LDA predicts that Sr2GeO2Se2 (C2/m, no. 12) has a hole eff. mass (directional harmonic avg.) of 0.806 mₑ. AK13 predicts that MnRaTeO6 (P312, no. 149) (pressure: 2 GPa) has a hole eff. mass (directional harmonic avg.) of 2.880 mₑ and a largest local magnetic moment (spin contribution) of 2.927 Bohr magnetons. GAM predicts that C16H10ZnN4O2 (P-1, no. 2) (uniaxial strain ε = +1.2% along [100]) (remark: doubtful) has a hole eff. mass (directional harmonic avg.) of 4.906 mₑ. SG4 gives Sr4PSbICl (P-1, no. 2) (P-1 atomic arrangement) a hole eff. mass (directional harmonic avg.) of 0.678 mₑ. r²SCAN predicts that BaSrCl4 (P4/mmm) (+0.8% biaxial strain in the (110) plane) has a hole eff. mass (directional harmonic avg.) of 1.156 mₑ, an E(ε) − E(0) of 0.705 meV/atom and a mean in-plane stress (negative in compression) of 0.562 GPa. r²SCAN gives CsCl-type CsBr (Pm-3m, no. 221) (ε_biax = -2.4% in the (110) plane, all other strains zero) (remark: doubtful) a hole eff. mass (directional harmonic avg.) of 1.191 mₑ. PBEsol gives Sc2GeS4 (C2/m, no. 12) a hole eff. mass (directional harmonic avg.) of 0.659 mₑ. HSE06 predicts that FeCuBr2I2 (P1, no. 1) (biaxially strained by -1% in the (001) plane) has a hole eff. mass (directional harmonic avg.) of 2.118 mₑ, a largest local magnetic moment (spin contribution) of 3.929 Bohr magnetons, an E(ε) − E(0) of 0.127 meV/atom and a mean in-plane stress (negative in compression) of -0.057 GPa. LDA predicts that C8H6Cl2N2 (Pca21, no. 29) has a hole eff. mass (directional harmonic avg.) of 1.715 mₑ. LDA gives GaBN2 (P-4m2, no. 115) (uniaxial strain ε = -1% along [110]) (remark: doubtful: the result may have an error that comes from the set-up or the analysis) a hole eff. mass (directional harmonic avg.) of 0.594 mₑ. revTPSS gives Hg3Sc2Sb4 (P-43m, no. 215) (uniaxial strain ε = +2.4% along [110]) a hole eff. mass (directional harmonic avg.) of 0.115 mₑ. mBEEF gives PtSnS4 (P-4m2, no. 115) (remark: doubtful) a hole eff. mass (directional harmonic avg.) of 1.044 mₑ. AM05 predicts that Li4CuCl5 (R3m) has a hole eff. mass (directional harmonic avg.) of 1.802 mₑ. PBEsol gives pyrochlore-type In2Si2O7 (ε_biax = +2% in the (001) plane, all other strains zero) (remark: doubtful) a hole eff. mass (directional harmonic avg.) of 1.609 mₑ. LAK predicts that TiSrP2O8 (P-3m1, no. 164) has a hole eff. mass (directional harmonic avg.) of 1.951 mₑ. rev-vdW-DF2 gives Cu4Sb4Se3STe4 (Pm, no. 6) (remark: doubtful: the gap is so narrow that the bands may be inverted) a hole eff. mass (directional harmonic avg.) of 0.472 mₑ. HSE06 predicts that Fr3KBr4 (Cmmm) (-3% uniaxial strain along [010]) (remark: doubtful) has a hole eff. mass (directional harmonic avg.) of 1.152 mₑ. r2SCAN+D3(BJ) predicts that C10H12N2S4 (P-1, no. 2) (remark: doubtful) has a hole eff. mass (directional harmonic avg.) of 1.649 mₑ. revTPSS predicts that Cs2Se5 (C2/m, no. 12) (remark: doubtful) has a hole eff. mass (directional harmonic avg.) of 0.551 mₑ. r2SCAN+D4 gives C6H8B2O4 (P-1, no. 2) (biaxially strained by -1.2% in the (010) plane) (remark: doubtful) a hole eff. mass (directional harmonic avg.) of 1.727 mₑ. PBEsol+D3(BJ) predicts that C6H4S4 (P-1, no. 2) has a hole eff. mass (directional harmonic avg.) of 2.553 mₑ. vdW-DF-C09 predicts that Ga2S2ClI (Pmm2) (remark: doubtful) has a hole eff. mass (directional harmonic avg.) of 0.440 mₑ. r²SCAN predicts that WTl3O3F3 (R3, no. 146) (remark: doubtful: it relaxed to a cell whose proportions differ from the given one's by over 8%) has a hole eff. mass (directional harmonic avg.) of 2.758 mₑ. PBEsol predicts that CuBS2 (I-42d, no. 122) (biaxially strained by +1.6% in the (100) plane) has a hole eff. mass (directional harmonic avg.) of 0.630 mₑ, an E(ε) − E(0) of 3.776 meV/atom and a mean in-plane stress (negative in compression) of 2.819 GPa.